Computed values

* Li8HfO6 (R-3), (0001) surface: the study of adsorption in HSE06+D4 (starting from r²SCAN's structures) ΔE_ads of C (HSE06-D4) 5.49 eV
* VO(AsO4)·2H2O (Pc): r²SCAN+D4 formation energy from the elements -1.5 eV per atom
* CaCoSi2 (Cmcm): r2SCAN formation energy from the elements -0.5 eV per atom
* Sr₄Ti₃GeO₁₂ (P4/m): r2SCAN incompressibility 188 GPa
* ZrIrAl (P-62m): HSE06 calculated bandgap 0.0 eV
* Zr₂₈Ti₈In₈Pb₅SnC₂₀Bi₆Te (Cm): PBEsol mass per unit volume 7.72 g cm⁻³, energy relative to the most stable decomposition products 56 meV per atom, D(E_F) 0.28 per eV per atom
* Pt₃SnBi₂ (P6₃/mmc), compare: mixture: LDA volume V calculated within the local density approximation (LDA) 21.30 A^3/atom, E_f (LDA) -0.352 eV per atom
* Al₁₄Si₃N₁₈ (P3m1): r2SCAN mass per unit volume 3.24 g cm⁻³, energy relative to the most stable decomposition products 70 meV per atom, energy of cohesion 5.79 eV per atom